At the r²SCAN+rVV10 level, the band of the Si-O stretch of OH bonded to Al and Si (mixed with the Al-O stretch of OH bonded to Al; one mode per cell) at the reacting site after the step Al-O-H* + Hf(NMe2)4 → Al-O-Hf(NMe2)3* + HNMe2 (earlier: AlMe3 monomer binds at O-H and loses Me as CH4, then H2O replaces the grafted group's Me with OH, releasing CH4 (twice)) on α-cristobalite SiO2(101) with 4.9 single silanols per nm² (1.6 nm² cell) (remark: not checked against measurements; the product may have lower forms; less sure, as it couples to atoms that were held) shows an infrared intensity (per cell, field normal to the surface) of 18 km/mol.
At the GGA-PBEsol level, the band of the Si-H stretch of SiH bonded to three Si (4 modes per cell) at the reacting site before the step Si-H* + Hf(OMe)4 → Si-Hf(OMe)3* + MeOH on H–Si(100)(2×1) with one Si–H bond per dimer atom (slab model with a cell area of 1.2 nm²) (remark: not checked against measurements) shows an infrared intensity (per cell, field normal to the surface) of 55 km/mol.